Calculated properties

pristine surface of amorphous InGaZnO4, Cl atom (bonded to Mo, and to Zn of the surface) of intact adsorbed MoO2Cl2, coverage = 0.86/nm2; r²SCAN ΔSCF on r²SCAN+rVV10 geometries (remark: its lab check passed, but had no case like this; one small patch, and a learned potential made the glass; partly dissociated, with a bond stretched by over 18%; at best metastable, as a reacted form is lower); core-level Cl 2p3/2 binding energy (from the vacuum level of the adsorbate-free surface, calibrated to one measured line): 205.36 eV
one hydrogen atom introduced into the amorphous Pd78Cu6Si16 structure, energetically preferred site, mean of the cells; r2SCAN (remark: a lowest site has an imaginary mode, so a lower one may exist; a learned potential made the glass); distance from H to the nearest host atom: 1.81 Å; coordination number of H: 4